Simulation summary

When trigonal Mg3Sb2 (+1% (11-20) biaxial strain) is calculated with DFT (r2SCAN) (remark: without LO-TO splitting), the highest zone-center phonon is 248 cm⁻¹. We ran PET-OMat-S (machine-learned potential) on Ag2CoSn in P4/nmm (remark: without LO-TO splitting) and found that its highest zone-center phonon is 214 cm⁻¹. We ran DFT (r2SCAN) on Na2SiBrI5 in I4mm (remark: without LO-TO splitting) and found that its highest zone-center phonon is 336 cm⁻¹. We ran DFT (PBEsol) on CuInF4 in C2/m (-0.8% (001) biaxial strain) (remark: without LO-TO splitting) and found that its highest zone-center phonon is 457 cm⁻¹. We ran SevenNet-l3i5 (machine-learned potential) on RuNiAl4 in R-3m (remark: without LO-TO splitting) and found that its highest zone-center phonon is 269 cm⁻¹. We ran DFT (r2SCAN) on B2 NiAl in Pm-3m (at 4.5 GPa) (remark: without LO-TO splitting) and found that its highest zone-center phonon is 324 cm⁻¹. We ran DFT (LDA) on hcp Co in P63/mmc (remark: without LO-TO splitting) and found that its highest zone-center phonon is 283 cm⁻¹. When YAlN2 in P4/mmm (at the lattice parameters of YScN2) is calculated with MACE-MPA-0 (machine-learned potential) (remark: without LO-TO splitting), the highest zone-center phonon is 499 cm⁻¹.